r2SCAN, of the electrons alone, at long wavelengths gives GaO(OH) (space group R3m) an optical birefringence of 0.043 and an index of refraction of 1.811. In experiments on GaO(OH) (Pnma), the refractive index is 1.827 (at 589 nm).
r²SCAN predicts that the (111) surface of TaWSi4 (space group P4/mmm) has a surface energy of 2.56 J/m^2.
G0W0@r2SCAN predicts that VRhB3 (space group Cmcm) (start: r²SCAN) has a Z(EF) from r2SCAN-based G0W0 of 0.68, a G0W0 band narrowing at the Fermi level (r2SCAN starting point) of 9 % and an occupied bandwidth from G₀W₀ on top of r²SCAN of 14.88 eV.
r²SCAN predicts that Ni₃Sr₄H₁₂ (space group Im3̄m) (remark: the magnetic order is undecided) has a net magnetization of 0.00 Bohr magnetons per atom.